First-principles data

PBEsol on HSE06 bands with spin–orbit coupling predicts that BiCa4OP (space group I4mm) has a 300 K electron mobility averaged over x, y and z of 115.1 cm2/V·s, a μ_e,ab (300 K) of 144.1 cm2/V·s, a c-axis electron mobility μ_n (300 K) of 57.04 cm2/V·s, an isotropically averaged hole mobility (T = 300 K) of 101.8 cm2/V·s, a hole mobility perpendicular to the c axis at 300 K of 136.2 cm2/V·s and a hole mobility along the c axis at 300 K of 33.06 cm2/V·s.